DFT results

According to r2SCAN meta-GGA, a 2D sheet of W₃Ta₂S₁₀ (Cm) (2-layer) has a work function of 5.9 eV.
According to r2SCAN meta-GGA, the (110) surface plane of Zr₂ScMg (Pmm2) (slab thickness = 10.3 Å) has a work function of 3.9 eV.
According to vdW-DF-C09, the (101) surface plane of PdRh₄Ta₅ (P4/mmm) (slab thickness = 11.2 Å) has a work function of 4.0 eV.
At the BEEF-vdW level, the (100) surface of VPt4 (I4/m) (9.2 Å film) shows a work function of 5.3 eV.
According to r2SCAN+SOC, the (0001) surface plane of C40 NbGe₂ (slab thickness = 13.5 Å) has a work function of 4.3 eV.
According to optB86b-vdW, a (101)-oriented film of Al₄AuPd (≈14-Å-thick layer, film plane {111} in the underlying cubic frame, outermost Al exchanged for Sn) has a work function of 4.4 eV.
At the HISS level, the (110) surface plane of AlFeMnNb (F4̄3m) (slab thickness = 4.2 Å) (remark: doubtful) shows a work function of 4.5 eV.
At the HSE06 hybrid DFT level, the (010) surface plane of Ba₄TeI₄ (C2/m) (slab thickness = 7.3 Å) shows a work function of 2.0 eV.
At the HSE06 hybrid DFT level, the (010) surface of TaW2Mo4 (Cm) (4.7 Å film) shows a work function of 3.7 eV.
According to HSE06 hybrid DFT, the (110) surface plane of In₄PdY₅ (P4/mmm) (slab thickness = 5.0 Å) has a work function of 3.3 eV.
At the HSE06 hybrid DFT level, the (100) surface plane of SnAg₃ (Imm2) (slab thickness = 4.7 Å) (remark: doubtful) shows a work function of 4.3 eV.
According to DFT (PBEsol), the (112̄0) surface plane of NiCoTaSi₃ (R3m) (slab thickness = 7.7 Å) has a work function of 4.6 eV.
According to HSE06 hybrid DFT, the (001) surface plane of Cu₈Fe (I4/mmm) (slab thickness = 3.5 Å) (remark: not the ground state) has a work function of 4.4 eV.
At the DFT (PBEsol) level, a (11-20) film of HfTiNi2 (about 8 Å thick (on the ordered crystal's own axes)) shows a work function of 4.0 eV.
At the r2SCAN+D3(BJ) level, a sheet of NbReS4 (P-1) (2 layers) shows a work function of 5.9 eV.
At the DFT-LDA level, the (101̄0) surface plane of Nb₆C₅N (P3̄1m) (slab thickness = 13.8 Å) shows a work function of 4.0 eV.